DFT results

gas-phase ligand exchange Rh(C2H4)2(acac) + AlCl3 → Rh(C2H4)2Cl + Al(acac)Cl2, acac: acetylacetonate / ωB97X-D3(BJ) / Rh-O distance (reacting bond in the first reactant): 2.05 Å / Rh-O Mayer bond order (reacting bond in the first reactant): 0.72 / Hirshfeld charge on the Rh in the first reactant: 0.36 e / Al-Cl distance (reacting bond in the second reactant): 2.07 Å / Al-Cl Mayer bond order (reacting bond in the second reactant): 1.27 / Hirshfeld charge on the Al in the second reactant: 0.54 e
reactant complex of the gas-phase protolysis Rh(acac)(cod) + (CH3)2NNH2 → Rh(CH3N(CH3)NH)(cod) + Hacac, singlet; Hacac: acetylacetone (enol), acac: acetylacetonate, cod: 1,5-cyclooctadiene / ωB97X-D3(BJ) / Rh-O distance (bond that the reaction breaks): 2.06 Å / Rh-O Mayer bond order (bond that the reaction breaks): 0.59 / H-N distance (bond that the reaction breaks): 1.02 Å / H-N Mayer bond order (bond that the reaction breaks): 0.98 / Rh-N distance (bond that the reaction forms): 2.44 Å / Rh-N Mayer bond order (bond that the reaction forms): 0.19
product complex of the gas-phase ligand exchange Rh(C2H4)2(acac) + SiH3N(CH3)2 → Rh(N(CH3)2)(C2H4)2 + SiH3OC(CH3)(CHC(CH3)(O)), singlet; acac: acetylacetonate / ωB97X-D3(BJ) / Rh-O distance (bond that the reaction breaks): 2.84 Å / Rh-O Mayer bond order (bond that the reaction breaks): 0.00 / Si-N distance (bond that the reaction breaks): 1.88 Å / Si-N Mayer bond order (bond that the reaction breaks): 0.79 / Rh-N distance (bond that the reaction forms): 2.12 Å / Rh-N Mayer bond order (bond that the reaction forms): 0.34
the reactant complex of the gas-phase ligand exchange Rh(hfac)(CO)2 + BH3 → RhH(CO)2 + BH2OC(CF3)(CHC(CF3)(O)), singlet; hfac: hexafluoroacetylacetonate / ωB97X-D3(BJ) / Rh-O distance (bond that the reaction breaks): 2.04 Å / Rh-O Mayer bond order (bond that the reaction breaks): 0.84 / B-H distance (bond that the reaction breaks): 1.20 Å / B-H Mayer bond order (bond that the reaction breaks): 0.94 / Rh-H distance (bond that the reaction forms): 2.75 Å / Rh-H Mayer bond order (bond that the reaction forms): 0.04
reactant complex of the gas-phase ligand exchange Rh(hfac)(CO)2 + AlH(CH3)2 → RhH(CO)2 + Al(hfac)(CH3)2, singlet; hfac: hexafluoroacetylacetonate / ωB97X-D3(BJ) / Rh-O distance (bond that the reaction breaks): 2.08 Å / Rh-O Mayer bond order (bond that the reaction breaks): 0.30 / Al-H distance (bond that the reaction breaks): 1.59 Å / Al-H Mayer bond order (bond that the reaction breaks): 0.95 / Rh-H distance (bond that the reaction forms): 3.41 Å / Rh-H Mayer bond order (bond that the reaction forms): 0.02